DFT results

Within DFT (r2SCAN), LiTaNb2O8 in Cm is found to have an average bond length from Nb to its 5 closest atoms of 1.956 Å and an average bond length from Ta to its 5 closest atoms of 1.967 Å.